Simulation summary

At the HSE06 level, Sc substituting for Sn in stannite Cu2CdSnSe4 in I-42m (1 in 4) shows a theoretical gap between the highest occupied and lowest unoccupied levels of 0.000 eV.
According to PBEsol, the LaGa2Ge2(11-20) surface in P-3m1 (8.8 Å film) has a work function Φ of 3.7 eV.
At the PBEsol level, the KNaEuNbO5(100) surface in P4/nmm (11.3 Å film) shows a theoretical bandgap energy of 0.0 eV.
According to PBEsol, the Y2CuGe6(010) surface in Amm2 (6.0 Å film) has a surface energy of 1.1 J m⁻².
According to r2SCAN, the SrCuBi(11-20) surface in P-6m2 (4.5 Å film) has an electron affinity of 2.8 eV.
At the optB86b-vdW level, the RuIrO4(110) surface in I4_1md (4.5 Å film) (remark: doubtful: it includes the strain energy of another functional's geometry) shows a surface energy of 2.1 J m⁻².
At the optB88-vdW level, an ultrathin sheet of TaNbAgS4 (remark: doubtful) shows a work function Φ of 6.0 eV.
According to r²SCAN+D3(BJ), an ultrathin sheet of bismuth selenide bromide in P6_3mc (4 layers) (remark: doubtful) has an E_vac − E_VBM of 6.8 eV.
At the HSE06 level, a germanium-on-antimony substitution (site 2 of 3) in Ba2PdCu3Sb4 in C222 (1 in 12) (remark: doubtful: it includes the strain energy of another functional's geometry) shows a substitution energy E_sub of 0.6 eV.
At the SG4 level, the (110) surface of YZn2Ge2 in Cmcm (7.8 Å film) shows a work function Φ of 4.0 eV.
According to HSE06, a ruthenium-on-molybdenum substitution in La2MoO6 in I4_1/acd (1 in 4) (remark: doubtful: it includes the strain energy of another functional's geometry) has a substitution energy E_sub of 5.7 eV.
According to N12, neutral interstitial sulfur in Mo4S5Te3 in Pm (24-atom cell) has a theoretical maximum gap around the Fermi energy of 0.384 eV and a theoretical gap between the highest occupied and lowest unoccupied levels of 0.384 eV.
According to PBEsol, a neutral vacancy on the zinc sublattice in Sc4Ir2PdZn in R-3m (32-atom cell) has a DOS within ~0.4 eV of EF of 0.565 states/eV per atom.
At the HSE06 level, the BaCd(110) surface in Pm-3m (14.7 Å film) shows a DOS within ~0.2 eV of EF of 0.650 states/eV per atom.
At the PBEsol level, a (010) film of Zr2O (about 8 Å thick) shows an a-axis length of 3.188 Å, a lattice parameter b of 5.124 Å, an average nearest-neighbor distance of 2.219 Å and a thickness t measured between outermost atomic centres of 7.130 Å.
At the PBEsol level, the (110) surface of InSnI3 in C2/m (8.6 Å film) shows a theoretical minimum direct band gap of 1.822 eV.
According to PBEsol, PtPd3Au2 in P4/mmm has a compression modulus of 207 GPa.
According to PBEsol, Te substituting for Br in a sheet of CuC2NH2Br (25% Te) (remark: doubtful) has a work function Φ of 4.2 eV.
At the LDA level, the RuPtO4(010) surface in P2_1/c (9.0 Å film) (remark: doubtful: it includes the strain energy of another functional's geometry) shows a surface energy of 2.1 J m⁻².
According to r2SCAN, neutral interstitial lanthanum in SrLaAg10 in Pmmm (24-atom cell) has a maximum host-atom displacement of 1.395 Å.
At the r2SCAN level, the beta-wolfram(311) surface (3.6 Å film) shows a DOS within ~0.2 eV of EF of 1.058 states/eV per atom.
According to SG4, a gallium-on-scandium substitution (next to 3 Se and 3 Te) in Sc3Te2Se2 in P-1 (1 in 12) has a DOS within ~0.4 eV of EF of 0.314 states/eV per atom.
At the HISS level, the CoNiW2P4(11-20) surface in P-3m1 (8.2 Å film) shows a DOS within ~0.2 eV of EF of 0.355 states/eV per atom.
According to HSE06, an iron-on-copper substitution (site 1 of 2) in luzonite Cu3AsS4 (1 in 12) (remark: doubtful: it includes the strain energy of another functional's geometry) has a substitution energy E_sub of 0.1 eV.
According to GFN1-xTB (tight binding), a tin-on-silicon substitution (site 3 of 3) in Ge3Si3C4 in C2 (1 in 15) has a DOS within ~0.4 eV of EF of 0.127 states/eV per atom.
At the r²SCAN+rVV10 level, an ultrathin sheet of Ni5AsTe2 in I4/mmm (2 layers) shows a theoretical bandgap energy of 0.0 eV.
At the HSE06 level, Ca2Au2Zn in P4/mbm shows a theoretical bandgap energy of 0.0 eV.
According to PBEsol, a (100)-oriented slab of SrZnAsF (about 8 Å thick, with P for the outermost As) has an E_vac − E_VBM of 3.6 eV.
According to PBEsol, a neutral copper antisite on the gold site in Au4Cu3In in C2/m (32-atom cell) (remark: doubtful: it relaxed to a cell whose proportions differ from the given one's by over 8%) has a DOS within ~0.4 eV of EF of 0.293 states/eV per atom.
At the rev-vdW-DF2 level, a vanadium-on-molybdenum substitution (site 2 of 2) in a sheet of Nb2WMo2S10 (1 in 4) shows a work function Φ of 6.2 eV.
According to OFR2, an antimony-on-tellurium substitution (next to 5 Pb and 1 Sn) in Pb3Sn2HgTe6 in Pm (1 in 12) (remark: doubtful: it includes the strain energy of another functional's geometry) has a substitution energy E_sub of 1.0 eV.
According to PET-OMat-S (machine-learned potential), the Ti5TaIn4(101) surface in P4/mmm (11.7 Å film) has a surface energy of 1.4 J m⁻².